According to rev-vdW-DF2, the transfer of one chlorine atom from AlCl₃* to the surface, leaving AlCl₂*, on F-modified IrAl(110) (Al/Ir-terminated, 9.8 preadsorbed F/nm²) (slab area 1.02 × 10⁻¹⁴ cm² per cell) (remark: the layer has a lower arrangement that the search missed; the surface itself rearranges; counts from the reactant's rearranged layer; the search may have missed a lower arrangement of the layer; may include a further rebuilding of the surface) has a Al-Cl distance in the transition state (breaking bond) of 2.92 Å, a magnitude of the transition state's imaginary frequency (rigid slab) of 25 cm-1, a net Bader charge on the adsorbate in the transition state of 0.41 e and a zero-point correction to the forward barrier of -0.01 eV.

According to rev-vdW-DF2, the reaction AlCl* → Al* + Cl* on Al/Cu-terminated θ-CuAl2(101) has a Al-Cl distance in the transition state (breaking bond) of 2.67 Å, a magnitude of the transition state's imaginary frequency (rigid slab) of 41 cm-1, a net Bader charge on the adsorbate in the transition state of -0.42 e and a zero-point correction to the forward barrier of -0.01 eV.